| crystal | space group | case | theory | surface energy [J/m2] |
|---|---|---|---|---|
| cubic HfB12 | Fm-3m, cubic | (001) face, 7.3 Å thick film | r2SCAN | 4.0 |
| tetragonal Rh2CaSi2 | I4/mmm, tetragonal | (100) face, 8.1 Å thick film | rVV10 | 1.7 |